| formula | symmetry | case | method | result |
|---|---|---|---|---|
| Al$_4$RhYGe$_2$ | R-3m | neutral Al$_{Ge}$, supercell of 32 atoms | r²SCAN | density of states within about 0.4 eV of the Fermi level 0.272 states/eV per atom |
| CdPb$_5$Se$_3$Te$_3$ | P3m1 | Sb$_{Te}$ (site 3 of 3), 1 out of 12 | r²SCAN | lattice constant a 4.420 Å; lattice constant c 21.76 Å; mean distance from the doped site to its 6 nearest neighbours 3.135 Å; change in volume per atom -0.481 % |
| (001) MoW$_8$Nb$_2$ surface | C2/m | 13.7 Å thick layer | HSE | calculated band gap 0.00 eV |
| HgCdMgTe$_3$ | P-4m2 | neutral V$_{Cd}$, supercell of 24 atoms | r²SCAN | mean outward shift of the defect site's first shell of neighbours -0.234 Å; largest shift of a host atom 0.250 Å |